SevenNet-0+D3(BJ) (machine-learned potential) predicts that Na3MnO4 in I-42m (remark: without LO-TO splitting) has a top zone-centre optical mode of 701 cm-1.